Simulation summary

Crystal & Symmetry & Theory & Remark & Result \\
\hline
tetragonal Al$_4$PtIr$_3$Y$_2$ & P$\bar{4}$m2 & r²SCAN & metallic, and in good metals electrons carry most of the heat & B/G 3.39; speed of longitudinal sound waves 4.62 km s⁻¹; transverse acoustic velocity 2.13 km s⁻¹; average acoustic velocity 2.40 km s⁻¹; θ$_D$ 273 K; κ$_{ph}$,min 0.72 W m⁻¹ K⁻¹ \\
hexagonal Ga$_3$Ni$_2$Sc & P6/mmm & r²SCAN & - & DOS at E$_F$ 0.41 per eV per atom \\
orthorhombic GaPd$_3$Sc & Cmcm & r²SCAN & - & worst-axis resistivity scaling figure of merit ρ$_0$ × λ 19.7 ×10⁻¹⁶ Ω m² \\
monoclinic GaCoNi$_2$ & C2/m & r²SCAN & - & average Bader volume per Ni atom 11.3 Å3; average Bader volume per Co atom 11.1 Å3; average Bader volume per Ga atom 11.3 Å3 \\
La2RhPdGe4 & Amm2 & r²SCAN & - & worst-axis resistivity scaling figure of merit ρ$_0$ × λ 43.0 ×10⁻¹⁶ Ω m² \\
KCuMnS3 & P21/m & r²SCAN & - & S 3p PDOS per atom integrated over occupied states 4.8; normalized first moment of the occupied S 3p projected density of states about E$_F$ -3.57 eV \\
YCo4Si6 & I-42m & r²SCAN & - & absorptive part of the interband relative permittivity at 0.5 eV 49; absorptive part of the interband relative permittivity at 0.75 eV 19; absorptive part of the interband relative permittivity at 1 eV 9.1; absorptive part of the interband relative permittivity at 1.25 eV 4.9; absorptive part of the interband relative permittivity at 1.5 eV 8.6; absorptive part of the interband relative permittivity at 2 eV 14 \\
monoclinic NH$_7$ZnP$_2$O$_8$ & P2$_1$/c & r2SCAN+rVV10 & - & heat of formation -1.55 eV/atom \\
rhombohedral Eu$_2$BN$_2$I & R$\bar{3}$m & r²SCAN & - & effective density of states for holes at T = 300 K 2e+21 cm^-3; valence-band separation E$_{v1}$ − E$_{v2}$ within the VBM spin channel 0.00 eV; ΔE to VB top of opposite spin 2.85 eV \\
monoclinic TcYO$_4$Br & C2/m & r²SCAN & - & electron effective mass at 4° from the a axis 2.1 m_e; m$_e$* along b 3.9 m_e; conduction-band effective mass at 4° from the normal to the (001) plane 10 m_e \\
monoclinic IrNa$_3$F$_6$ & P2$_1$/c & r²SCAN & - & heat of formation -2.47 eV/atom \\
orthorhombic ReSm$_3$O$_7$ & Amm2 & r²SCAN & - & B/G 1.98; speed of longitudinal sound waves 5.20 km s⁻¹; transverse acoustic velocity 2.85 km s⁻¹; average acoustic velocity 3.18 km s⁻¹; θ$_D$ 396 K; κ$_{ph}$,min 1.1 W m⁻¹ K⁻¹ \\